Calculated properties

Task: estimate the MACE-MPA-0 (machine-learned potential) result for Mg6S5Se (space group P-3m1).
Answer: formation energy -1.39 eV per atom

Q: What does PET-MAD-S 1.6+D3(BJ) (machine-learned potential) give for HfTiS$_4$ (space group P$\bar{3}$m1)?
A: The average volume per atom is 20.7 Å^3/atom.

Q: What does MACE-MPA-0+D3(BJ) (machine-learned potential) give for Cs$_2$Rb$_2$KNa$_3$S$_4$ (space group Fmm2)?
A: The S-wave velocity of the polycrystalline material is 1.281 km/s and the Debye temperature from elastic constants is 139.1 K.

Task: estimate the HSE06+D3 result for NOClF$_4$ (space group I4cm) (at a pressure of 3 GPa).
Answer: calculated band gap 3.89 eV

Q: What does r2SCAN give for ZrNi$_6$P$_4$ (space group P$\bar{6}$m2)?
A: The average volume per atom is 11.9 Å^3/atom.

Task: estimate the r2SCAN result for BeZn2O3 (space group Imm2).
Answer: formation energy -2.05 eV per atom

Task: estimate the r2SCAN result for wurtzite beryllium selenide (space group P6$_3$mc) ([1$\bar{1}$00], [11$\bar{2}$0] shear strain component = +4.5%).
Answer: frequency of the lowest Γ-point optical mode (negative values denote imaginary frequencies) 99.77 cm⁻¹, direction-averaged lattice contribution to the thermal conductivity at 300 K 77.86 W m-1 K-1, lattice thermal conductivity perpendicular to the c axis at 300 K 78.44 W m-1 K-1, κ$_{ph}$ ∥ c at 300 K 76.69 W m-1 K-1 and orientation-averaged phonon thermal conductivity at 300 K for isotopically pure material 169.6 W m-1 K-1

Task: estimate the r2SCAN result for 4H-silver (space group P6$_3$/mmc) (biaxial ε$_∥$ = -1%, (0001) plane) (remark: doubtful).
Answer: strain energy per atom 2.120 meV atom⁻¹

Task: estimate the r2SCAN result for AgCuSc$_2$Se$_4$ (space group I$\bar{4}$2m) (+1.5% axial strain in the [001] direction).
Answer: average lateral strain -0.582 %

Experimentally, Sn (β-Sn, I41/amd) has a highest zone-centre phonon of 126.6 cm⁻¹ (Γ5 mode, zero-pressure value of fit to pressure data, Raman spectroscopy).
Task: estimate the PBEsol result for beta-tin (space group I4$_1$/amd) (biaxial ε$_∥$ = +2%, (110) plane) (remark: without LO-TO splitting).
Answer: highest optical phonon frequency at Γ 128 cm⁻¹

Q: What does PBEsol give for Ti$_3$RhZn$_2$ (space group P4mm) (remark: without LO-TO splitting)?
A: The highest optical phonon frequency at Γ is 298 cm⁻¹.

Task: estimate the PET-OMat-S (machine-learned potential) result for trigonal AgCl6IrTl2 (space group No. 164).
Answer: average volume per atom 30.1 Å^3/atom

Q: What does HSE06 give for Zr$_3$Sn (space group P6$_3$/mmc) (remark: without LO-TO splitting)?
A: The highest optical phonon frequency at Γ is 208 cm⁻¹.

Task: estimate the optB88-vdW result for Cs2KRbAu2P2 (space group Pm).
Answer: average volume per atom 32.2 Å^3/atom

As measured, CaO2 (I4/mmm) has a formation enthalpy of -157.5 kcal/mol.
Q: What does r2SCAN give for CaO$_2$ (calcium peroxide) (space group Pa$\bar{3}$)?
A: The formation energy is -2.14 eV per atom.

Q: What does PBEsol give for In$_3$AlSb$_2$As$_2$ (space group R3m)?
A: The frequency of the lowest Γ-point optical mode (negative values denote imaginary frequencies) is 27.70 cm⁻¹.

Task: estimate the LDA result for Y3ZnAlIn (space group I4/mmm) (remark: doubtful: it includes the strain energy of another functional's geometry).
Answer: formation energy -0.45 eV per atom

Task: estimate the PBEsol result for YLu$_3$Sb$_2$Se$_2$ (space group Cm).
Answer: formation energy -1.38 eV per atom

Q: What does MACE-MPA-0 (machine-learned potential) give for YCo$_2$Ge$_2$ (space group I4/mmm) (biaxial ε$_∥$ = -3%, (001) plane)?
A: The frequency of the lowest Γ-point optical mode (negative values denote imaginary frequencies) is 104.7 cm⁻¹.

Task: estimate the PET-OMat-S+D3(BJ) (machine-learned potential) result for Sc$_5$InYN$_7$ (space group R3m).
Answer: bulk modulus K 193 GPa

Task: estimate the r2SCAN result for LaLuY$_2$O$_6$ (space group Pm) (-1% axial strain in the [100] direction).
Answer: a 5.810 angstrom, b lattice parameter 3.676 angstrom, c-axis lattice parameter 6.547 angstrom, theoretical density 6.979 g/cm^3, average nearest-neighbor distance ⟨d$_{NN}$⟩ 2.259 angstrom and shortest bond length from Y to its first coordination sphere 2.174 angstrom

Task: estimate the r2SCAN result for CaNb$_2$Pt$_2$ (space group I4/mmm).
Answer: formation energy -0.46 eV per atom

Task: estimate the HSEsol result for TiVGe (space group I4/mmm).
Answer: calculated band gap 0.00 eV

Q: What does HSE06 give for CaLi$_2$In (space group Fm$\bar{3}$m) (lattice fixed to that of CaAu$_2$In)?
A: The DOS within ~0.2 eV of E$_F$ is 0.533 states/eV per atom and the avg. Fermi velocity v$_F$ is 5.046 10⁵ m/s.